Calculated properties

We ran rigid-ion Morse (force field) on ordered Mg0.4Zn0.6O (I-4m2, no. 119) (-1% biaxial strain in the (001) plane) and found that its elastic strain energy is 0.564 meV/atom and its avg. in-plane stress (+ = tension) is -0.784 GPa.